First-principles data

a-InGaO (In:Ga = 1:5), O atom (bonded to 3 Ga; 3.97 Å from the defect) at an O vacancy holding two H (charge +2; as one H on metal and a hydroxyl; the missing O was bonded to 3 Ga; nearest metals Ga at 1.9 Å, Ga at 1.9 Å, Ga at 3.1 Å, Ga at 3.8 Å and Ga at 3.9 Å) by r2SCAN (remark: not checked against measurements; a learned potential made the glass; without the cell's charged background, about 0.2 eV higher per unit of positive charge; with the core hole its sign may differ) -> initial-state O 1s binding-energy shift (relative to its element's mean in the defect-free film) 0.88 eV, initial-state O 1s binding-energy shift (relative to the same atom without the defect) 0.12 eV
a-InGaO (In:Ga = 1:1), O atom (bonded to 3 In; 2.70 Å from the defect) at interstitial H (charge -1; as a hydroxyl; nearest metals Ga at 2.6 Å, In at 2.7 Å, In at 2.9 Å, In at 2.9 Å and Ga at 2.9 Å) by r2SCAN (remark: not checked against measurements; a learned potential made the glass; metals trap two of the electrons, and in HSE06 such forms are almost never as stable as charge +1; without the cell's charged background, about 0.2 eV higher per unit of positive charge; with the core hole its sign may differ) -> initial-state O 1s binding-energy shift (relative to its element's mean in the defect-free film) -0.41 eV, initial-state O 1s binding-energy shift (relative to the same atom without the defect) 0.02 eV